Simulation summary

DFT (PBE) run on PtPdSi2 (100) surface in Pmn2_1, t_film = 3.6 Å (remark: doubtful) finished: density of states within about 0.4 eV of the Fermi level = 0.547 states/eV per atom